Calculated properties

C12H10CoN8 in P-1 / r2SCAN+rVV10 / energy per unit area required to peel a layer from the bulk 12.1 meV/Å^2 / energy per atom required to isolate a layer from the bulk 13 meV per atom / monolayer IP 4.06 eV / electron affinity of an isolated layer 2.74 eV
Pt2IrTe6 in P-31m / r2SCAN+rVV10 / energy per unit area required to peel a layer from the bulk 39.0 meV/Å^2 / energy per atom required to isolate a layer from the bulk 182 meV per atom / monolayer DOS at E_F 0.37 per eV per atom / single-layer work function Φ 5.10 eV / layer thickness z_max − z_min from atomic coordinates 2.89 Å
InSbS in C2/m / r2SCAN+rVV10 / energy per unit area required to peel a layer from the bulk 18.5 meV/Å^2 / energy per atom required to isolate a layer from the bulk 97 meV per atom / monolayer IP 5.57 eV / electron affinity of an isolated layer 3.42 eV
ScUS4 in C2/m / r2SCAN+rVV10 / energy per unit area required to peel a layer from the bulk 15.7 meV/Å^2 / energy per atom required to isolate a layer from the bulk 67 meV per atom / monolayer IP 6.62 eV / electron affinity of an isolated layer 5.53 eV
VSeS in R-3m / r2SCAN+rVV10 / energy per unit area required to peel a layer from the bulk 22.6 meV/Å^2 / energy per atom required to isolate a layer from the bulk 72 meV per atom / E_exf (lower-energy stacking) 22.9 meV/Å^2 / monolayer DOS at E_F 0.24 per eV per atom / band overlap energy of an isolated layer 0.33 eV
AgReO2F4 in P-421m / r2SCAN+rVV10 / energy per unit area required to peel a layer from the bulk 17.9 meV/Å^2 / energy per atom required to isolate a layer from the bulk 27 meV per atom / monolayer IP 7.63 eV
Pd3P2S8 in P-3m1 / r2SCAN+rVV10 / energy per unit area required to peel a layer from the bulk 23.6 meV/Å^2 / energy per atom required to isolate a layer from the bulk 75 meV per atom / monolayer IP 6.76 eV / electron affinity of an isolated layer 4.64 eV / layer thickness z_max − z_min from atomic coordinates 8.67 Å
C12H22CaO14 in C2 / r2SCAN+rVV10 / energy per unit area required to peel a layer from the bulk 20.2 meV/Å^2 / energy per atom required to isolate a layer from the bulk 18 meV per atom / monolayer IP 6.17 eV / electron affinity of an isolated layer 0.80 eV
CoFeSe4 in P2/m / r2SCAN+rVV10 / energy per unit area required to peel a layer from the bulk 24.8 meV/Å^2 / energy per atom required to isolate a layer from the bulk 88 meV per atom / E_exf (unrelaxed layer) 33.5 meV/Å^2 / monolayer DOS at E_F 0.36 per eV per atom / single-layer work function Φ 5.41 eV
ZnTe in R-3m / r2SCAN+rVV10 / energy per unit area required to peel a layer from the bulk 15.8 meV/Å^2 / energy per atom required to isolate a layer from the bulk 63 meV per atom / monolayer IP 5.28 eV / electron affinity of an isolated layer 3.87 eV
LaFeP in P4/nmm / r2SCAN+rVV10 / energy per unit area required to peel a layer from the bulk 63.0 meV/Å^2 / energy per atom required to isolate a layer from the bulk 154 meV per atom / monolayer DOS at E_F 0.39 per eV per atom / single-layer work function Φ 2.87 eV / layer thickness z_max − z_min from atomic coordinates 4.78 Å
USe2Cl2 in C2/m / r2SCAN+rVV10 / energy per unit area required to peel a layer from the bulk 14.4 meV/Å^2 / energy per atom required to isolate a layer from the bulk 64 meV per atom / monolayer IP 5.87 eV
CuGa2(SeO3)4 in P2_1/c / r2SCAN+rVV10 / energy per unit area required to peel a layer from the bulk 20.1 meV/Å^2 / energy per atom required to isolate a layer from the bulk 36 meV per atom / monolayer IP 6.29 eV / electron affinity of an isolated layer 4.38 eV
GeAsTe in Pnna / r2SCAN+rVV10 / energy per unit area required to peel a layer from the bulk 16.6 meV/Å^2 / energy per atom required to isolate a layer from the bulk 76 meV per atom / monolayer IP 5.38 eV
Cd3VCl8 in R-3m / r2SCAN+U+rVV10 / energy per unit area required to peel a layer from the bulk 12.3 meV/Å^2 / energy per atom required to isolate a layer from the bulk 51 meV per atom / monolayer IP 6.29 eV / electron affinity of an isolated layer 3.50 eV
WSe2 in R3m / r2SCAN+rVV10 / energy per unit area required to peel a layer from the bulk 22.5 meV/Å^2 / energy per atom required to isolate a layer from the bulk 71 meV per atom / monolayer IP 5.35 eV / electron affinity of an isolated layer 3.66 eV
RhSnTe4 in C2/m / r2SCAN+rVV10 / energy per unit area required to peel a layer from the bulk 26.9 meV/Å^2 / energy per atom required to isolate a layer from the bulk 126 meV per atom / E_exf (lower-energy stacking) 29.8 meV/Å^2 / monolayer DOS at E_F 0.29 per eV per atom / single-layer work function Φ 5.24 eV
Sr2NiPd in R3m / r2SCAN+rVV10 / energy per unit area required to peel a layer from the bulk 46.4 meV/Å^2 / energy per atom required to isolate a layer from the bulk 180 meV per atom / monolayer DOS at E_F 0.54 per eV per atom / single-layer work function Φ 2.94 eV / net magnetic moment of the monolayer 1.04 μB per formula unit
ZrTe in P4/nmm / r2SCAN+rVV10 / energy per unit area required to peel a layer from the bulk 31.9 meV/Å^2 / energy per atom required to isolate a layer from the bulk 115 meV per atom / monolayer DOS at E_F 0.62 per eV per atom / single-layer work function Φ 3.67 eV / layer thickness z_max − z_min from atomic coordinates 4.30 Å
NaB3H8 in Pmmn / r2SCAN+rVV10 / energy per unit area required to peel a layer from the bulk 15.8 meV/Å^2 / energy per atom required to isolate a layer from the bulk 35 meV per atom / E_exf (unrelaxed layer) 19.1 meV/Å^2 / monolayer IP 7.42 eV
Mn2IrS6 in P-1 / r2SCAN+rVV10 / energy per unit area required to peel a layer from the bulk 19.9 meV/Å^2 / energy per atom required to isolate a layer from the bulk 64 meV per atom / E_exf (lower-energy stacking) 20.2 meV/Å^2 / monolayer IP 5.82 eV
VTeSe in C2/m / r2SCAN+rVV10 / energy per unit area required to peel a layer from the bulk 22.1 meV/Å^2 / energy per atom required to isolate a layer from the bulk 80 meV per atom / E_exf (lower-energy stacking) 22.6 meV/Å^2 / monolayer DOS at E_F 0.42 per eV per atom / vacuum level difference between the two sides of the monolayer 0.54 eV
Ta2PtSe6 in C2/m / r2SCAN+rVV10 / energy per unit area required to peel a layer from the bulk 23.6 meV/Å^2 / energy per atom required to isolate a layer from the bulk 87 meV per atom / monolayer DOS at E_F 0.28 per eV per atom / band overlap energy of an isolated layer 0.66 eV / single-layer work function Φ 5.29 eV
Na2MoCl6 in R-3 / r2SCAN+U+rVV10 / energy per unit area required to peel a layer from the bulk 10.8 meV/Å^2 / energy per atom required to isolate a layer from the bulk 47 meV per atom / monolayer IP 7.65 eV / electron affinity of an isolated layer 6.36 eV
Nb3ICl7 in P3m1 / r2SCAN+rVV10 / energy per unit area required to peel a layer from the bulk 11.5 meV/Å^2 / energy per atom required to isolate a layer from the bulk 42 meV per atom / E_exf (lower-energy stacking) 11.9 meV/Å^2 / vacuum level difference between the two sides of the monolayer 0.61 eV
SnOF2 in Pca2_1 / r2SCAN+rVV10 / energy per unit area required to peel a layer from the bulk 18.7 meV/Å^2 / energy per atom required to isolate a layer from the bulk 31 meV per atom / E_exf (lower-energy stacking) 19.3 meV/Å^2 / monolayer IP 10.59 eV
VBSe3 in R-3 / r2SCAN+rVV10 / energy per unit area required to peel a layer from the bulk 24.3 meV/Å^2 / energy per atom required to isolate a layer from the bulk 76 meV per atom / monolayer DOS at E_F 0.45 per eV per atom / single-layer work function Φ 6.07 eV / net magnetic moment of the monolayer 1.08 μB per formula unit
C2H9BKN in P2_1/c / r2SCAN+rVV10 / energy per unit area required to peel a layer from the bulk 10.6 meV/Å^2 / energy per atom required to isolate a layer from the bulk 9 meV per atom / monolayer IP 4.67 eV / electron affinity of an isolated layer 0.58 eV
SnTe in Pnma / r2SCAN+rVV10 / energy per unit area required to peel a layer from the bulk 28.1 meV/Å^2 / energy per atom required to isolate a layer from the bulk 148 meV per atom / monolayer IP 4.21 eV
NaTlSn2F6 in R3 / r2SCAN+rVV10 / energy per unit area required to peel a layer from the bulk 12.8 meV/Å^2 / energy per atom required to isolate a layer from the bulk 42 meV per atom / vacuum level difference between the two sides of the monolayer 0.58 eV / layer thickness z_max − z_min from atomic coordinates 3.80 Å / relaxation strain of the exfoliated layer -0.6 %
TiSnSe3 in P21/m / r2SCAN+rVV10 / energy per unit area required to peel a layer from the bulk 18.9 meV/Å^2 / energy per atom required to isolate a layer from the bulk 50 meV per atom / E_exf (lower-energy stacking) 19.9 meV/Å^2 / monolayer DOS at E_F 0.17 per eV per atom / band overlap energy of an isolated layer 0.42 eV
MnNbTe2 in Cmce / r2SCAN+rVV10 / energy per unit area required to peel a layer from the bulk 22.6 meV/Å^2 / energy per atom required to isolate a layer from the bulk 75 meV per atom / E_exf (lower-energy stacking) 22.8 meV/Å^2 / monolayer DOS at E_F 0.26 per eV per atom / band overlap energy of an isolated layer 0.55 eV